Calculated properties

Within HISS, a two-dimensional crystal of CaSn$_{2}$S$_{5}$ (Pmmn) (1 layer) is found to have a calculated band gap E$_{g}$ of 2.89 eV.

Within hybrid DFT (HSE06), the (100) surface of Sc6RuCo (I4/mmm) (11.1 Å film) is found to have a net magnetic moment μ of 0.35 Bohr magnetons per atom.

A (001) slab of FeF$_{2}$ (about 10 Å thick, with Cl for the outermost F) was studied in DFT (LDA), where its maximum local spin moment equals 3.668 Bohr magnetons.

A (100) film of WRh2Co (about 8 Å thick ({0001} on the underlying hexagonal axes)) was studied in DFT (r2SCAN), where its net magnetic moment μ equals 0.31 Bohr magnetons per atom.

A Ta-on-Ti substitution (Ta$_{\mathrm{Ti}}$) (site 5 of 5) in Ti$_{7}$VSi$_{8}$ (Pmmm) (1 in 14) was studied in optB86b-vdW, where its density of states within about 0.4 eV of the Fermi energy equals 0.653 states/eV per atom.

Within optB88-vdW, a neutral Ni-on-Ga antisite defect (NiGa) (4-fold site) in SrPtNiGa$_{2}$ (P4/nmm) (30-atom cell, from the pure elements) (remark: doubtful: it includes the strain energy of another functional's geometry) is found to have a defect formation enthalpy ΔH$_{f}$ of 1.04 eV.

Sr$_{2}$LaAl$_{2}$Ge$_{4}$ (C2/m) was studied in SCAN, where its density of states within about 0.4 eV of the Fermi energy equals 0.371 states/eV per atom.

Within hybrid DFT (HSE06), Sc$_{6}$AlGaO (F$\bar{4}$3m) is found to have a calculated band gap E$_{g}$ of 0.00 eV.

MnFe$_{2}$Co$_{2}$ (P$\bar{1}$) was studied in DFT (r2SCAN), where its density of states within about 0.4 eV of the Fermi energy equals 0.518 states/eV per atom, its spin polarization near E$_{F}$ equals -26.82 % and its maximum local spin moment equals 3.148 Bohr magnetons.

Within hybrid DFT (HSE06), the HfTiSi(100) surface (P4/nmm) (11.2 Å film) is found to have a calculated band gap E$_{g}$ of 0.00 eV.

A neutral Mg-on-Sr antisite defect (MgSr) (site 1 of 2) in Sr$_{3}$Mg$_{3}$Ga$_{8}$ (C2/m) (28-atom cell) was studied in DFT (LDA), where its density of states within about 0.4 eV of the Fermi energy equals 0.331 states/eV per atom.

Within HISS, the Rb$_{2}$MgZn$_{2}$Se$_{4}$(010) surface (C2/m) (8.0 Å film) is found to have a calculated smallest valence-to-conduction band gap at the same k-point of 2.644 eV.

The (100) surface of TaCo4Al3 (I4/mmm) (6.1 Å film) was studied in DFT-PBEsol, where its specific surface energy equals 2.30 J m-2.

Within DFT (r2SCAN), a neutral Ga-on-Mo antisite defect (GaMo) in Hf$_{2}$MoGa$_{5}$ (I4/mmm) (32-atom cell) is found to have an average outward displacement of the defect's nearest neighbors of 0.055 Å and a max. displacement of host atoms of 0.126 Å.

As$_{2}$S$_{5}$ (C2/c) was studied in evGW0@r2SCAN, where its calculated largest energy gap near the Fermi level equals 2.525 eV and its calculated energy separation between the highest filled and lowest empty states equals 2.525 eV. Experimentally, As2S5 (amorphous) has an optical gap of 2.2 eV (optical absorption edge).

Within hybrid DFT (HSE06), Cs$_{4}$CuAg$_{3}$O$_{4}$ (Fmm2) is found to have an atomic volume of 27.1 Å³/atom.

Within DFT (r2SCAN), Cu2Ag4ZnO8 (I4/mmm) (remark: doubtful: the cell and its end members may not have kept one structure) is found to have an energy of mixing ΔE$_{mix}$ (reference states: Cu$_{6}$ZnO$_{8}$ and Ag$_{6}$ZnO$_{8}$, both in space group Fm$\bar{3}$m) of -0.134 meV/atom.

A sheet of SrMg2I6 was studied in DFT (r2SCAN), where its IP equals 6.85 eV.

the InAl$_{2}$NAs$_{2}$(010) surface (Cm) (3.7 Å film) was studied in r2SCAN+D3(BJ), where its electron affinity χ equals 3.72 eV.

Within PBEsol+DMFT, B2 VRu (Pm-3m) is found to have a largest long-lived d-shell local moment in the paramagnetic state of 0.453 Bohr magnetons and an instantaneous d-shell moment (maximum over sites) of 1.889 Bohr magnetons.

Within r2SCAN+SOC, HfNb2P (Cmcm) (remark: doubtful: it includes the strain energy of another functional's geometry) is found to have a formation energy per atom of -0.85 eV atom⁻¹.

Within r2SCAN+rVV10, a neutral O vacancy (site 1 of 2) in Ba3Fe2O5Te (P4/mmm) (33-atom cell, from the pure elements) (remark: not the ground state; doubtful: it includes the strain energy of another functional's geometry) is found to have a defect formation enthalpy ΔH$_{f}$ of 3.42 eV.

Within r2SCAN+SOC, Ba$_{2}$S (P4/nmm) is found to have a density of states within about 0.4 eV of the Fermi energy of 0.761 states/eV per atom.

Ni$_{3}$Cu$_{2}$Ga (P$\bar{3}$m1) was studied in DFT-PBEsol, where its atomic volume equals 11.1 Å³/atom.